Simulation summary

Task: estimate the DFT (r2SCAN) result for γ-dinickel orthosilicate.
Answer: E(lowest non-altermagnetic order) − E(lowest altermagnetic order) -16.5 meV per magnetic atom

Q: What does DFT (r2SCAN) give for Co1 Si1 Zr1 (space group Pnma, orthorhombic)?
A: The E(lowest non-altermagnetic order) − E(lowest altermagnetic order) is -1.5 meV per magnetic atom.